Formula & Space group & System & Functional & Remark & Quadrupole coupling eQVzz/h of ¹¹⁵In [MHz] & Net spin on the atom (in its Voronoi cell) [electrons] \\
\hline
bixbyite indium oxide & No. 206 & defect pair of a Hf atom occupying an In lattice site and an In monovacancy, charge -1, spin 1/2, on the In site with 6 O at a mean 2.18 Å and the In site with 6 O at a mean 2.19 Å, about C1 symmetry, nucleus: In with 6 O at 2.12 to 2.22 Å, 2.16 Å from the atom with the most spin & PBEsol on HSE06 geometries & this charge is never the stable one & -97.6 & -0.005 \\